According to r2SCAN+U+rVV10, copper(II) tetrachlorogallate (P21/c) has a band centre from the valence band top (filled shells, Cl 3p) of -1.57 eV.

According to r2SCAN, Cu2GeS3 (Fdd2) has a band centre from the valence band top (filled shells, S 3p) of -4.69 eV.

According to r2SCAN+rVV10, Ba2GeTe4 (Ama2) has a band centre from the valence band top (filled shells, Te 5s) of -10.07 eV, an electrons per atom (filled shells, Te 5p) of 4.8 and a band centre from the valence band top (filled shells, Te 5p) of -1.48 eV.

According to r2SCAN+U, KPuVBr6 (P-31c) has a band centre from the valence band top (filled shells, V 3d) of -0.75 eV, an electrons per atom (filled shells, Br 4p) of 5.4 and a band centre from the valence band top (filled shells, Br 4p) of -2.69 eV.

At the r2SCAN+rVV10 level, Ba3GaAs3 (Cmce) shows a band centre from the valence band top (filled shells, As 4s) of -9.54 eV, an electrons per atom (filled shells, As 4p) of 4.5 and a band centre from the valence band top (filled shells, As 4p) of -1.33 eV.

At the r2SCAN+rVV10 level, ScPu2Br6 (C2/m) shows a band centre from the valence band top (filled shells, Br 4p) of -4.98 eV.

At the r2SCAN+rVV10 level, Cs2LiGaP2 (Ibam) shows a band centre from the valence band top (filled shells, P 3p) of -1.52 eV.

At the r2SCAN+rVV10 level, C2H4Cl2Pt (P-1) shows a band centre from the valence band top (filled shells, Cl 3p) of -2.65 eV.